First-principles data

At the r2SCAN+rVV10 level, yttrium copper scandium telluride (YCu$_{2}$ScTe$_{4}$) (P3m1, trigonal) shows a volume of 26.6 A^3/atom.
At the r2SCAN+rVV10 level, BeCdGe$_{2}$P$_{4}$ (I$\bar{4}$, tetragonal) shows a volume of 19.7 A^3/atom.